Computed values

[DD-PBE0] interstitial N2 in a-In2O3 (remark: a learned potential made the glass; not checked against measurements; a lower hop is often missed; one hop doesn't show how mobile it is; the sites that gave a value needn't be typical): spread (1σ) over sites adjacent to voids in the lowest barrier for an elementary N2 diffusion step at charge 0 = 0.55 eV
[r²SCAN] an interstitial O2 molecule in amorphous InGaZnO4 (cooled at 270 K/ps) (remark: a learned potential made the glass; not checked against measurements; it may sooner change its charge at most sites; a lower hop is often missed; one hop doesn't show how mobile it is): spread (1σ) over sites adjacent to voids in the lowest barrier for an elementary O2 diffusion step at charge 0 = 1.31 eV
[HSE06 (relaxed in HSE06)] interstitial N2 in a-Ga2O3 (remark: a learned potential made the glass; not checked against measurements; a lower hop is often missed; one hop doesn't show how mobile it is): spread (1σ) over sites adjacent to voids in the lowest barrier for an elementary N2 diffusion step at charge 0 = 0.76 eV